Computed values

Within GGA-PBE, 3C-Ag(111) (9.6 Å film) is found to have a density of states within about 0.2 eV of the Fermi level of 0.310 states/eV per atom. The (001) surface of rock-salt ScN in Fm-3m (11.2 Å film) was studied in GGA-PBE, where its density of states within about 0.2 eV of the Fermi level equals 0.014 states/eV per atom. Within r²SCAN, rhombohedral VWCN in R3m is found to have a density of states within about 0.2 eV of the Fermi level of 0.438 states/eV per atom and a mean Fermi velocity of 4.536 10⁵ m/s. A slab cut parallel to the (110) plane of PtNiSi$_{2}$ (about 9 Å thick) was studied in LDA, where its density of states within about 0.2 eV of the Fermi level equals 0.213 states/eV per atom. A 2D sheet of 1T-TaS$_{2}$ (1 layer) was studied in LDA+SOC, where its density of states within about 0.2 eV of the Fermi level equals 0.521 states/eV per atom. Within GGA-PBE, the (110) surface of rock-salt HfC in Fm-3m (4.9 Å film) is found to have a density of states within about 0.2 eV of the Fermi level of 0.470 states/eV per atom. LiCoAs in P4/nmm was studied in LDA (VWN), where its density of states within about 0.2 eV of the Fermi level equals 0.790 states/eV per atom. Within LDA, MnCo2Ni in Pmm2 is found to have a density of states within about 0.2 eV of the Fermi level of 1.665 states/eV per atom, a mean Fermi velocity of 1.649 10⁵ m/s, a spin polarisation near the Fermi level of 16.32 % and a largest spin moment on one atom of 1.686 μB. orthorhombic Mo$_{3}$WSi$_{8}$(010) in Immm (7.8 Å film) was studied in r2SCAN+rVV10, where its density of states within about 0.2 eV of the Fermi level equals 0.453 states/eV per atom. Within LDA, monoclinic Nb$_{2}$W$_{2}$Mo(100) in C2/m (19.4 Å film) is found to have a density of states within about 0.2 eV of the Fermi level of 0.586 states/eV per atom. B20 NiSi(001) (11.3 Å film) was studied in PW91, where its density of states within about 0.2 eV of the Fermi level equals 0.368 states/eV per atom. rutile VO2 in P42/mnm was studied in LDA, where its density of states within about 0.2 eV of the Fermi level equals 0.541 states/eV per atom, its spin polarisation near the Fermi level equals 84.53 % and its largest spin moment on one atom equals 1.107 μB. Within LDA, a 2D sheet of rhombohedral Hg$_{2}$PBr in R3m (1 layer) is found to have a density of states within about 0.2 eV of the Fermi level of 0.130 states/eV per atom. The (010) surface of FeCoNi in Imm2 (5.2 Å film) was studied in LDA, where its density of states within about 0.2 eV of the Fermi level equals 1.394 states/eV per atom, its spin polarisation near the Fermi level equals -53.23 % and its largest spin moment on one atom equals 2.658 μB. Within GGA-PBE, the (100) surface of Ni2GaSb in Pmn21 (5.5 Å film) is found to have a density of states within about 0.2 eV of the Fermi level of 0.663 states/eV per atom. orthorhombic TaNb$_{3}$N$_{4}$(100) in Imm2 (7.4 Å film) was studied in r²SCAN, where its density of states within about 0.2 eV of the Fermi level equals 0.366 states/eV per atom. Within r2SCAN+rVV10, orthorhombic Pt$_{2}$GeSi(100) in Pmma (7.4 Å film) is found to have a density of states within about 0.2 eV of the Fermi level of 0.235 states/eV per atom. trigonal CoNi$_{2}$Al$_{3}$(10-10) in P-3m1 (10.5 Å film) was studied in GGA-PBEsol, where its density of states within about 0.2 eV of the Fermi level equals 0.648 states/eV per atom. Within PBE+D3(BJ), the (100) surface of Ca2Au2Pb in P4/mbm (11.7 Å film) (remark: doubtful) is found to have a density of states within about 0.2 eV of the Fermi level of 0.489 states/eV per atom. tetragonal Ti$_{2}$N(001) in I4$_{1}$/amd (4.4 Å film) was studied in LDA, where its density of states within about 0.2 eV of the Fermi level equals 0.572 states/eV per atom. Within GGA-PBE, monoclinic CoFe in P2$_{1}$/m is found to have a density of states within about 0.2 eV of the Fermi level of 0.856 states/eV per atom, a mean Fermi velocity of 3.333 10⁵ m/s, a spin polarisation near the Fermi level of -65.00 % and a largest spin moment on one atom of 2.662 μB. As measured, CoFe (ordered CsCl type, Pm-3m) has an ordered moment of 3.05 μB (for Fe, approximate). hexagonal Cu$_{3}$Ga(0001) in P6$_{3}$/mmc (6.4 Å film) was studied in WC+SOC, where its density of states within about 0.2 eV of the Fermi level equals 0.436 states/eV per atom. rock-salt ZrN in Fm-3m was studied in GGA-PBE, where its density of states within about 0.2 eV of the Fermi level equals 0.339 states/eV per atom and its mean Fermi velocity equals 10.06 10⁵ m/s. Within LDA, orthorhombic TiGeSi(010) in Fdd2 (4.3 Å film) is found to have a density of states within about 0.2 eV of the Fermi level of 0.780 states/eV per atom.